DFT results

With vdW-DF-C09, we obtain for CsRbLi2Br4 in Imm2 (+3.6% shear strain between [100] and [010]) an electron effective mass of 0.37 electron masses.
With DFT (PBEsol), we obtain for K5HF4 in R-3m an electron effective mass of 0.54 electron masses.
With HSE06 hybrid DFT, we obtain for tetragonal Li₂BeSnSe₄ in I4̄ (at 0.5 GPa) an electron effective mass of 0.34 electron masses.
Calculations on monoclinic SnPt₃S₈ in C2/m with GLLB-SC yield an electron effective mass of 0.44 electron masses.